At the HSE06@PBE level, NaNbS2 in P63/mmc (+3% biaxial strain in the (10-10) plane) shows a computed minimum direct band gap of 1.595 eV.